Computed values

the aqueous cleavage of the Si-N bond of Si(NH2)2(OH)-N(SiH3)2 (a cluster model of silicon nitride) by F⁻ with NH4⁺, 3 further explicit waters, etchant at 1 mol/L, its parts already together, associative path by ωB97M-V/SMD//B3LYP-D4 (remark: this method missed its lab check) → Gibbs free energy change for forming the third intermediate (adduct) from the isolated reactants at 25 °C -29.9 kJ/mol, ΔG$_{TS4}$ relative to the sum of the isolated reactants (transfer of 2 H, T = 25 °C) 44.6 kJ/mol, free energy of the adduct INT4 relative to the isolated reactants at 25 °C 31.5 kJ/mol, free energy of TS5 (Si-N bond breaking) at 25 °C with respect to the separated reactants 32.9 kJ/mol, relative Gibbs energy of the post-reaction complex (25 °C, separated reactants as zero) -38.1 kJ/mol
aqueous-phase attack of the NH$_{2}$O⁻ ion that cleaves the Si–N bond of Si(NHSiH$_{3}$)$_{3}$-NH$_{2}$ (a cluster representing silicon nitride), 3 further explicit waters, etchant at 1 mol/L, associative path by r2SCAN-D4/SMD//B3LYP-D4 (remark: this method missed its lab check) → Gibbs free energy change for forming the third intermediate (adduct) from the isolated reactants at 25 °C 27.4 kJ/mol, G(TS4) − G(separated reactants) for Si-N cleavage at 25 °C 30.3 kJ/mol
aqueous-phase silicon–nitrogen bond hydrolysis assisted by H₃PO₄ in silicon nitride modeled as the SiF₃-NHSi(OH)₃ cluster, 3 additional explicit water molecules, 1 M etchant, associative mechanism by ωB97M-V/SMD//B3LYP-D4 (remark: this method missed its lab check) → Gibbs free energy change for forming the third intermediate (adduct) from the isolated reactants at 25 °C -38.1 kJ/mol, free energy of the adduct INT4 relative to the isolated reactants at 25 °C -23.5 kJ/mol, Gibbs free energy of the fifth intermediate (adduct) relative to the separated reactants at 25 °C 23.0 kJ/mol, ΔG(TS6, Si–O cleavage) vs. separated reactants at 25 °C 25.0 kJ/mol, Gibbs free energy of intermediate 6 (adduct) relative to the separated reactants at 25 °C -12.0 kJ/mol, Gibbs free energy of the Si–N-cleavage TS7 relative to the free reactants at 25 °C -2.6 kJ/mol
the aqueous cleavage of the Si-O bond of SiF3-OAl(OH)3⁻ (a cluster model of a silicate of Al) by HF, 3 further explicit waters, etchant at 1 mol/L, associative path by ωB97M-V/SMD//B3LYP-D4 (remark: this method missed its lab check; includes the metal's uptake of water; the metal may hold too few waters; forms with a further bridge, which can be much lower, were left out) → Gibbs free energy change for forming the third intermediate (adduct) from the isolated reactants at 25 °C -12.3 kJ/mol, free energy of the adduct INT4 relative to the isolated reactants at 25 °C -4.9 kJ/mol, free energy of TS5 (Si-O bond breaking) at 25 °C with respect to the separated reactants 19.5 kJ/mol, relative Gibbs energy of the post-reaction complex (25 °C, separated reactants as zero) 1.3 kJ/mol